Within r2SCAN+U, tetragonal CeNdO2Cl2 [No. 99] is found to have an electron density of states mass of 1.2 m_e, an effective density of conduction states at 300 K of 3.4e+19 per cm³, a distance to the next conduction band of its spin of 0.37 eV, a distance to the conduction bottom of the other spin of 0.48 eV, a hole mass of 27 m_e and a hole density of states mass of 11 m_e.
Within r2SCAN+rVV10, monoclinic RbAgInBr6 [No. 5] is found to have an electron density of states mass of 6.6 m_e, an effective density of conduction states at 300 K of 4.2e+20 per cm³, a distance to the next conduction band of its spin of 2.25 eV, a hole mass of 18 m_e, a hole density of states mass of 12 m_e and an effective density of valence states at 300 K of 1e+21 per cm³.
high-temperature hexagonal BaAl2O4 was studied in DFT (r2SCAN), where its electron density of states mass equals 0.47 m_e, its effective density of conduction states at 300 K equals 8e+18 per cm³, its distance to the next conduction band equals 1.37 eV, its hole mass equals 3.9 m_e, its hole density of states mass equals 12 m_e and its effective density of valence states at 300 K equals 1.1e+21 per cm³.
Within r2SCAN+rVV10, monoclinic Rb3ZrSe3 [No. 12] is found to have an electron density of states mass of 0.49 m_e, an effective density of conduction states at 300 K of 8.7e+18 per cm³, a distance to the next conduction band of 0.50 eV, a hole mass of 4.3 m_e, a hole density of states mass of 5.7 m_e and an effective density of valence states at 300 K of 3.5e+20 per cm³.
triclinic C12H18O5 [No. 2] was studied in r2SCAN+rVV10, where its electron density of states mass equals 8.3 m_e, its effective density of conduction states at 300 K equals 6e+20 per cm³, its distance to the next conduction band equals 0.12 eV, its hole mass equals 13 m_e, its hole density of states mass equals 9.9 m_e and its effective density of valence states at 300 K equals 7.8e+20 per cm³.
orthorhombic Sr4CoHfO8 [No. 65] was studied in r2SCAN+U, where its electron density of states mass equals 15 m_e, its effective density of conduction states at 300 K equals 1.5e+21 per cm³, its distance to the next conduction band of its spin equals 0.21 eV, its hole mass equals 3.3 m_e, its hole density of states mass equals 4.8 m_e and its effective density of valence states at 300 K equals 2.6e+20 per cm³.
Sr4HgSn2 [R-3m] was studied in DFT (r2SCAN), where its electron density of states mass equals 1.6 m_e, its effective density of conduction states at 300 K equals 4.9e+19 per cm³, its distance to the next conduction band equals 0.74 eV, its hole mass equals 0.29 m_e, its hole density of states mass equals 0.33 m_e and its effective density of valence states at 300 K equals 4.8e+18 per cm³.
Within r2SCAN+rVV10, rhombohedral CdInAsS [No. 160] is found to have an electron density of states mass of 0.067 m_e, an effective density of conduction states at 300 K of 4.3e+17 per cm³, a distance to the next conduction band of 1.31 eV, a hole mass of 0.45 m_e, a hole density of states mass of 1.1 m_e and an effective density of valence states at 300 K of 2.8e+19 per cm³.
Within r2SCAN+rVV10, monoclinic KUOS2 [No. 11] is found to have an electron density of states mass of 12 m_e, an effective density of conduction states at 300 K of 1.1e+21 per cm³, a distance to the next conduction band of its spin of 0.04 eV, a hole density of states mass of 30 m_e, an effective density of valence states at 300 K of 4.1e+21 per cm³ and a distance to the next valence band of its spin of 0.04 eV.
triclinic C16H13BrO4 [No. 2] was studied in r2SCAN+rVV10, where its electron density of states mass equals 7.8 m_e, its effective density of conduction states at 300 K equals 5.4e+20 per cm³, its distance to the next conduction band equals 0.16 eV, its hole mass equals 10 m_e, its hole density of states mass equals 7.5 m_e and its effective density of valence states at 300 K equals 5.1e+20 per cm³.
Within DFT (r2SCAN), Ag2Sc2NpS6 [C2/m] is found to have an electron density of states mass of 8.2 m_e, an effective density of conduction states at 300 K of 5.9e+20 per cm³, a distance to the next conduction band of its spin of 0.00 eV, a hole mass of 1.4 m_e, a hole density of states mass of 1.8 m_e and an effective density of valence states at 300 K of 6.2e+19 per cm³.
MnHfCl6 [R-3] was studied in r2SCAN+U+rVV10, where its electron density of states mass equals 7.9 m_e, its effective density of conduction states at 300 K equals 5.6e+20 per cm³, its distance to the next conduction band of its spin equals 0.01 eV, its hole mass equals 5.2 m_e, its hole density of states mass equals 8.3 m_e and its effective density of valence states at 300 K equals 6e+20 per cm³.